KBr₂ [C2/m, monoclinic] was studied in HSE06, where its formation energy equals -1.31 eV per atom.